Calculated properties

DFT-PBE gives TmHg (space group Pm-3m) a density of 12.37 g/cm³, a decomposition energy ΔEd (compound minus competing phases) of -205 meV per atom and a total density of states (TDOS) at EF of 0.72 per eV per atom.
DFT-r2SCAN gives WCl4 (space group C2/m) a density of 4.36 g/cm³, a decomposition energy ΔEd (compound minus competing phases) of -12 meV per atom and an E_coh of 3.68 eV atom⁻¹. When WCl4 (C2/m) is measured, the density is 4.624 g/cm³ (298 K) and the cohesive energy is 3.76 eV per atom (heats of formation).
DFT-r2SCAN gives CuIrS4 (space group P21/c) (no spin) a density of 6.75 g/cm³, an E_coh of 4.14 eV atom⁻¹ and a total density of states (TDOS) at EF of 0.199 per eV per atom.
DFT-PBE predicts that YRh2Sn (space group Fm-3m) has a density of 9.32 g/cm³, a decomposition energy ΔEd (compound minus competing phases) of -21 meV per atom, an E_coh of 5.46 eV atom⁻¹ and a total density of states (TDOS) at EF of 1.20 per eV per atom.
DFT-r2SCAN predicts that Mo4Fe2C (space group Fd-3m) has a density of 9.24 g/cm³, a decomposition energy ΔEd (compound minus competing phases) of 83 meV per atom, an E_coh of 5.61 eV atom⁻¹ and a total density of states (TDOS) at EF of 0.66 per eV per atom.
DFT-r2SCAN gives SrZr2SnS6 (space group P21/m) a density of 4.03 g/cm³, a decomposition energy ΔEd (compound minus competing phases) of 29 meV per atom and an E_coh of 5.08 eV atom⁻¹.
DFT-PBE predicts that LiGaSn (space group P6_3mc, #186) has a density of 4.97 g/cm³, a decomposition energy ΔEd (compound minus competing phases) of -13 meV per atom, an E_coh of 2.72 eV atom⁻¹ and a total density of states (TDOS) at EF of 0.136 per eV per atom.
DFT-r2SCAN predicts that Mg2Ni3AlO8 (space group R3m, #160) has a density of 4.66 g/cm³ and an E_coh of 5.11 eV atom⁻¹.